Simulation summary

crystal  space group  system  functional  remark  result
wurtzite AlN  P63mc  Ge on Al's site next to Li on Al's site, charge 0, spin 1/2, about Cs symmetry, nucleus: Ge with 4 N at 1.82 to 1.89 Å, part of the defect, 4.93 Å from the atom with the most spin  DFT-HSE06  -  ⁷³Ge quadrupolar coupling constant 22.1 MHz; electric field gradient asymmetry parameter 0.27; Voronoi spin population of the atom 0.001 electrons; net p-electron spin within the atom's projector augmented-wave sphere 0.001 electrons
monoclinic ZrO₂  -  complex of carbon on the oxygen site and germanium on the zirconium site, charge -1, spin 1/2, on the O site with 4 Zr at a mean 2.21 Å, about C1 symmetry, nucleus: Ge with 3 O at 1.81 to 1.87 Å and 1 C at 1.91 Å, part of the defect, 1.91 Å from the atom with the most spin  r²SCAN on HSE06 geometries  this charge is never the stable one  ⁷³Ge quadrupolar coupling constant 75.5 MHz; Voronoi spin population of the atom -0.004 electrons
monoclinic Ga₂O₃  -  complex of iron on the gallium site and germanium on the gallium site, charge +1, spin 5/2, on the Ga site with 4 O at a mean 1.84 Å and the Ga site with 6 O at a mean 2.00 Å, about C1 symmetry, nucleus: Ge with 4 O at 1.75 to 1.77 Å, part of the defect, 3.51 Å from the atom with the most spin  r²SCAN on HSE06 geometries  the sign means little, as η is near 1  ⁷³Ge quadrupolar coupling constant 18.8 MHz
α-Al₂O₃  -  complex of germanium on the aluminum site and zinc on the aluminum site, charge +1, spin 1/2, about C1 symmetry, nucleus: Ge with 6 O at 1.81 to 1.96 Å, part of the defect, 3.22 Å from the atom with the most spin  r²SCAN on HSE06 geometries  -  ⁷³Ge quadrupolar coupling constant 13.7 MHz; Voronoi spin population of the atom 0.000 electrons
alpha-quartz GeO₂  -  complex of aluminum on the germanium site and aluminum on the germanium site, charge -1, spin 1/2, about C1 symmetry, nucleus: Ge with 4 O at 1.70 to 1.75 Å, 3.66 Å from the atom with the most spin  r²SCAN on HSE06 geometries  -  ⁷³Ge quadrupolar coupling constant 24.4 MHz; Voronoi spin population of the atom -0.001 electrons
A-type La₂O₃  -  complex of germanium on the lanthanum site and interstitial oxygen, charge +2, spin 1/2, about C1 symmetry, nucleus: Ge with 4 O at 1.76 to 1.81 Å, part of the defect, 2.79 Å from the atom with the most spin  r²SCAN on HSE06 geometries  -  ⁷³Ge quadrupolar coupling constant -35.8 MHz; Voronoi spin population of the atom -0.002 electrons
β-Si₃N₄  -  complex of germanium on the silicon site and hafnium on the silicon site, charge -1, spin 1/2, about C1 symmetry, nucleus: Ge with 4 N at 1.79 to 1.83 Å, part of the defect, 3.33 Å from the atom with the most spin  PBEsol on HSE06 geometries  this charge is never the stable one  ⁷³Ge quadrupolar coupling constant 18.6 MHz; Voronoi spin population of the atom 0.003 electrons
cubic Y2O3  Ia-3  Ge on Y's site next to interstitial H, charge -1, spin 1/2, on the Y site with 6 O at a mean 2.28 Å, about C1 symmetry, nucleus: Ge with 2 O at 1.92 to 1.93 Å, part of the defect and with the most spin  r²SCAN on HSE06 geometries  this charge is never the stable one  ⁷³Ge quadrupolar coupling constant 55.5 MHz; Voronoi spin population of the atom 0.436 electrons